Calculated properties

We ran r2SCAN, against HSE06's band edges on Be on Al's site in YAl7N8 (Pmc21) and found that its defect's donor level, below the conduction-band bottom is 2.94 eV, its defect's acceptor level, above the valence-band top is 1.47 eV and its defect's deepest level, from the nearer band edge is 1.47 eV.
We ran r2SCAN+U on Sr7LaCu4(CO4)(AsO4)7 (Pm) and found that its net moment is 0.00 μB per atom.
When Sr3Nb6Cl2F18 (P-3m1, trigonal) is calculated with r2SCAN meta-GGA, the energy of formation is -3.19 eV per atom.
When the (331) face of FeRh2Cu (Fm-3m, cubic) is calculated with r2SCAN meta-GGA, the work function is 4.52 eV.
When Mg3ZnO4 (C2/m, monoclinic) is calculated with evGW0 from r2SCAN, the least direct gap by evGW0 is 5.81 eV.
We ran r2SCAN meta-GGA on the (111) face of SrB3C3 (Pm-3n, cubic) and found that its surface energy is 1.00 J/m².
When Ba4SiTe2 (I-42d, tetragonal) is calculated with HSE06 hybrid DFT, the theoretical band gap is 1.02 eV.
When Y2Tc2O7 (Fd-3m) is calculated with r2SCAN meta-GGA, the theoretical band gap is 1.51 eV.